Calculated properties

* XeF2 on unpassivated, bare Ru(0001), coverage 0.99 per nm², reacted: split into Xe (on Ru) and 2 × F (on Ru), 2 Xe-F bonds opened: vdW-DF2 (remark: the same calculation in r2SCAN+rVV10 missed its lab check) reactive adsorption energy relative to the gas-phase molecule (negative = exothermic) -4.91 eV
* Ti(N(CH3)2)2 adsorbed on Si-terminated TiSi(210) (axes b < c < a): optB88-vdW//rev-vdW-DF2 (remark: the same calculation in rev-vdW-DF2 missed its lab check) formation energy w.r.t. Ti(s) + CH4(g) + NH3(g) + H2(g) 1.15 eV
* the gas-phase dissociative ionization e⁻ + Ni(MeCp)F → NiF + MeCp⁺ + 2 e⁻: B2GP-PLYP-D3(BJ)//ωB97X-D3(BJ) (remark: not checked against measurements; a ground state's spin is unsure) thermochemical threshold at 0 K 10.99 eV
* free-standing monolayer 1H-WSe2 with one Se vacancy in the upper face, periodic sheet model, 80 atoms per supercell: HSE06+rVV10 on r2SCAN+rVV10 geometries highest filled level relative to the vacuum (upper face) -5.60 eV, lowest empty level relative to the vacuum (upper face) -3.85 eV
* a-Si3N4 with an areal density of 4.3 per nm² for NH2 and 4.3 per nm² for NH, butanethiol adsorbed, 1.16 nm² periodic slab model: r2SCAN+rVV10 (remark: one patch of a glass that a learned potential made; the slab has a lower form) minimum H(molecule)–N(surface) distance 2.03 angstrom, minimum S(molecule)–H(surface) distance 2.50 angstrom, net charge of the adsorbed molecule by Bader charge analysis -0.04 e
* Si vacancy with added H near the interface of SiO2 on the polar faces of 4H-SiC, interface 1 (SiO2 on the silicon face, (0001), of 4H-SiC), 3.2 Å into the 4H-SiC: HISS (remark: one site in one model; the defect moves or rebonds away from this site; a broken-symmetry spin state; not checked against measurements) dissociation energy for release of a free H atom, defect charge q = 0 in both initial and final states 4.82 eV
* substrate-free HfO2 film with a thickness of 8 cation layers, cut parallel to the (001) plane of the polar Pca21 crystal, polarization along c, 1 F⁻ adsorbed on the positive surface and 1 O replaced by F on the negative surface per 26 Å² cell: LDA on r2SCAN+rVV10 geometries (remark: not checked against measurements) surface energy (mean of both faces, relative to the crystal and free HF and H2O at 0 K) 1.25 J/m^2, E_rel w.r.t. bulk monoclinic P21/c, HF(g) and H2O(g) at 0 K 304.2 meV per cation, total energy of the corresponding bulk phase relative to the bulk m-phase (P21/c) 48.6 meV per cation, vacuum level difference between the polar faces (positive minus negative) -0.77 eV
* gas-phase metathesis of NbCl5 with SiH3N(CH3)2 to form Nb(N(CH3)2)Cl4 and SiH3Cl: ωB97M-V//ωB97X-D3(BJ) quantum tunnelling correction factor at 100 °C from the Eckart model for the highest transition state 1, quantum tunnelling correction factor at 200 °C from the Eckart model for the highest transition state 1, quantum tunnelling correction factor at 300 °C from the Eckart model for the highest transition state 1, quantum tunnelling correction factor at 400 °C from the Eckart model for the highest transition state 1